Simulation summary

InSbS4 in P2/m, #10, -0.5% uniaxial strain along [010] by HSE06+D3 => average volume per atom 23.3 Å³/atom
In5AlP4As2 in P3m1, #156, +2.4% biaxial strain in the (0001) plane by r²SCAN => average volume per atom 26.6 Å³/atom